DFT results

transition-state theory on ωB97M-V//r2SCAN+rVV10 run on amorphous Al2O3 with 7.2 OH per nm², reaction [C2H5O]* + Mo(NtBu)2(NMe2)2 → NMe2* + [C2H5O]Mo(NtBu)2(NMe2) (Mo(NtBu)2(NMe2)2 = bis(tert-butylimido)bis(dimethylamido)molybdenum) at a full inhibitor layer of ethanol (bound by EtOH + OH* → C2H5O* + H2O; 5.4 per nm²), less one molecule per cell,, 1.11 nm² cell, gas at 10 Pa (remark: not checked against measurements; crowded by its periodic images; from a constrained structure, not a true saddle; one patch of a glass that a learned potential made; the constraint may raise the top; the slab has a lower form; with estimated vibrations) finished: Arrhenius activation energy of the reaction from the adsorbed state (250 °C) = 1.74 eV, log10 of the rate constant of the reaction from the adsorbed state in s⁻¹ (250 °C) = -8.7
transition-state theory on ωB97M-V//r2SCAN+rVV10 run on amorphous HfO2 with 6.7 OH per nm², reaction [C4H4N]* + HfCl4 → Cl* + [C4H4N]HfCl3 at a full inhibitor layer of pyrrole (bound by pyrrole + OH* → C4H4N* + H2O; 3.3 per nm²), less one molecule per cell,, 1.19 nm² cell, gas at 10 Pa (remark: not checked against measurements; from a constrained structure, not a true saddle; one patch of a glass that a learned potential made; the products lie above the transition state; with estimated vibrations) finished: Arrhenius activation energy of the reaction from the adsorbed state (250 °C) = 1.37 eV, log10 of the rate constant of the reaction from the adsorbed state in s⁻¹ (250 °C) = -0.1, log10 of the reaction probability per collision (250 °C) = 0.0
transition-state theory on rev-vdW-DF2//r2SCAN+rVV10 run on bare TiN(100), reaction [CH3O]* + Hf(NMe2)4 → NMe2* + [CH3O]Hf(NMe2)3 (Hf(NMe2)4 = tetrakis(dimethylamido)hafnium) at a full inhibitor layer of trimethoxy(propyl)silane (bound by Si(nPr)(OMe)3 → SiC5H13O2* + CH3O*; 1.7 per nm²), less one molecule per cell,, 1.78 nm² cell, gas at 10 Pa (remark: not checked against measurements; from a constrained structure, not a true saddle; its electronic state is in doubt; the constraint may raise the top; the products lie above the transition state; with estimated vibrations) finished: Arrhenius activation energy of the reaction from the adsorbed state (250 °C) = 0.44 eV, log10 of the rate constant of the reaction from the adsorbed state in s⁻¹ (250 °C) = 3.6, log10 of the reaction probability per collision (250 °C) = -8.0
transition-state theory on optB88-vdW//r2SCAN+rVV10 run on clean ruthenium (0001) surface, reaction Ta(NMe2)5 → C10H29N5Ta* + H* (by C-H scission; Ta(NMe2)5 = pentakis(dimethylamido)tantalum) at a full inhibitor layer of (dimethylamino)trimethylsilane (bound by SiMe3(NMe2) → SiC5H14N* + ½ H2; 1.9 per nm²), 1.57 nm² cell, gas at 10 Pa (remark: not checked against measurements; an unconfirmed saddle; the inhibitors move aside, over an unknown barrier; with estimated vibrations) finished: Arrhenius activation energy of the reaction from the adsorbed state (250 °C) = 0.60 eV, log10 of the rate constant of the reaction from the adsorbed state in s⁻¹ (250 °C) = 3.8, log10 of the reverse rate constant in s⁻¹ (250 °C) = 12.9, log10 of the reaction probability per collision (250 °C) = -9.3
transition-state theory on optB88-vdW//r2SCAN+rVV10 run on clean copper (111) surface, reaction HfCl4 → HfCl3* + Cl* at a full inhibitor layer of butylamine (bound by BuNH2 → C4H10N* + ½ H2; 6.1 per nm²), 1.48 nm² cell, gas at 10 Pa (remark: not checked against measurements; an inhibitor lifts off the surface, over an unknown barrier; from a constrained structure, not a true saddle; includes a rearrangement of the surface; the inhibitors move aside, over an unknown barrier; with estimated vibrations) finished: Arrhenius activation energy of the reaction from the adsorbed state (250 °C) = 0.62 eV, log10 of the rate constant of the reaction from the adsorbed state in s⁻¹ (250 °C) = 6.8, log10 of the forward rate per site in s⁻¹, ignoring the reverse reaction (250 °C) = -2.8
transition-state theory on ωB97M-V//r2SCAN+rVV10 run on amorphous SiO2 with 4.1 Si-CH3 per nm², reaction Mo(CO)6 → Mo(CO)5* + CO, 1.45 nm² cell, gas at 10 Pa (remark: r2SCAN+rVV10 missed its lab check on sticking probabilities; may include the release of crowding strain; one patch of a glass that a learned potential made; the slab may have a lower form) finished: Arrhenius activation energy of the reaction from the adsorbed state (250 °C) = 1.23 eV, log10 of the rate constant of the reaction from the adsorbed state in s⁻¹ (250 °C) = 1.9, log10 of the reverse rate constant in s⁻¹ (250 °C) = 8.7, log10 of the reaction probability per collision (250 °C) = -10.2
transition-state theory on rev-vdW-DF2//r2SCAN+rVV10 run on amorphous Si3N4 with 4.3 NH2 and 4.3 NH per 100 Å² of surface, reaction [C5H9O2]* + Mo(CO)6 → [C5H9O2]Mo(CO)5* + CO at a full inhibitor layer of pivalic acid (bound by tBuCOOH + NH2* → C5H9O2* + NH3; 3.4 per nm²), less one molecule per cell,, 1.16 nm² cell, gas at 10 Pa (remark: not checked against measurements; its edge-sharing tetrahedra may be unusually reactive; one patch of a glass that a learned potential made; the slab has a lower form; with estimated vibrations) finished: Arrhenius activation energy of the reaction from the adsorbed state (250 °C) = 1.46 eV, log10 of the rate constant of the reaction from the adsorbed state in s⁻¹ (250 °C) = -1.4, log10 of the reverse rate constant in s⁻¹ (250 °C) = 8.5, log10 of the reaction probability per collision (250 °C) = -14.0
transition-state theory on optB88-vdW//r2SCAN+rVV10 run on bare W(110), reaction AlMe3 → AlMe2* + Me* (AlMe3 = trimethylaluminium) at a full inhibitor layer of butanethiol (bound by BuSH → C4H9* + S* + ½ H2; 2.7 per nm²), 1.48 nm² cell, gas at 10 Pa (remark: not checked against measurements; from a constrained structure, not a true saddle; the inhibitors move aside, over an unknown barrier; the top may be a constrained point on the way into the layer; with estimated vibrations) finished: Arrhenius activation energy of the reaction from the adsorbed state (250 °C) = 0.98 eV, log10 of the rate constant of the reaction from the adsorbed state in s⁻¹ (250 °C) = 6.0, log10 of the reverse rate constant in s⁻¹ (250 °C) = 6.9, log10 of the forward rate per site in s⁻¹, ignoring the reverse reaction (250 °C) = 1.1
transition-state theory on r2SCAN+rVV10 run on bare C54-TiSi2(001), reaction HfCl4 → HfCl3* + Cl* at a full inhibitor layer of acetylacetone (enol) (bound by Hacac → C5H7O2* + H*; 2.6 per nm²), 1.57 nm² cell, gas at 10 Pa (remark: not checked against measurements; an unconfirmed saddle; other bonds change too; the inhibitors move aside, over an unknown barrier; the slab has a lower form; with estimated vibrations) finished: Arrhenius activation energy of the reaction from the adsorbed state (250 °C) = 0.97 eV, log10 of the prefactor of the reaction from the adsorbed state in s⁻¹ (250 °C) = 13.1, log10 of the rate constant of the reaction from the adsorbed state in s⁻¹ (250 °C) = 3.7, log10 of the reverse rate constant in s⁻¹ (250 °C) = 9.1, log10 of the forward rate per site in s⁻¹, ignoring the reverse reaction (250 °C) = -5.2
transition-state theory on HSE06-D3(BJ)//r2SCAN+rVV10 run on hydroxylated ZrO2(-111) in the monoclinic phase, with 4.5 bridging OH/nm², reaction C4H12NOSi* + H2O → C4H13NOSi + OH* at a full inhibitor layer of bis(dimethylamino)dimethylsilane (bound by SiMe2(NMe2)2 + H* → SiC4H12N* + C2H7N; 2.3 per nm²), 1.33 nm² cell, gas at 10 Pa (remark: r2SCAN+rVV10 missed its lab check on layers' densities and losses; a higher saddle may lie on the way) finished: Arrhenius activation energy of the reaction from the adsorbed state (250 °C) = 1.48 eV, log10 of the rate constant of the reaction from the adsorbed state in s⁻¹ (250 °C) = -1.6, log10 of the reverse rate constant in s⁻¹ (250 °C) = 3.1, log10 of the reaction probability per collision (250 °C) = -10.2
transition-state theory on r2SCAN+rVV10 run on Cu2O(100) with 5.6 bridging OH per nm² (a model of copper's native oxide), carrying the product of Ru(EtCp)2 → C14H17Ru* + H* (by C-H scission, and then H2O leaves to the gas, taking the surface's OH with it), reaction Ru(EtCp)(C7H8)* + H2 → RuH(C7H8)* + EtCpH, 1.43 nm² cell, gas at 10 Pa (remark: not checked against measurements; the precursor's own reaction is doubtful; the reference surface relaxed to a lower form; the surface rearranged as it relaxed) finished: Arrhenius activation energy of the reaction from the adsorbed state (250 °C) = 1.80 eV, log10 of the prefactor of the reaction from the adsorbed state in s⁻¹ (250 °C) = 11.1, log10 of the rate constant of the reaction from the adsorbed state in s⁻¹ (250 °C) = -6.2, log10 of the reverse rate constant in s⁻¹ (250 °C) = 12.7, Arrhenius activation energy of desorption of the gaseous product (250 °C) = 0.77 eV, log10 of the prefactor of desorption of the gaseous product in s⁻¹ (250 °C) = 18.7
transition-state theory on rev-vdW-DF2//r2SCAN+rVV10 run on amorphous Ta2O5 surface with an OH density of 4.7 nm⁻², reaction O-H* + Ru(EtCp)2 → O-Ru(EtCp)* + EtCpH (Ru(EtCp)2 = bis(ethylcyclopentadienyl)ruthenium) at a full inhibitor layer of aniline (bound by aniline + OH* → C6H6N* + H2O; 3.9 per nm²), less one molecule per cell,, 1.27 nm² cell, gas at 10 Pa (remark: not checked against measurements; crowded by its periodic images; from a constrained structure, not a true saddle; one patch of a glass that a learned potential made; the slab has a lower form; with estimated vibrations) finished: Arrhenius activation energy of the reaction from the adsorbed state (250 °C) = 1.09 eV, log10 of the rate constant of the reaction from the adsorbed state in s⁻¹ (250 °C) = 1.6, log10 of the forward rate per site in s⁻¹, ignoring the reverse reaction (250 °C) = -7.3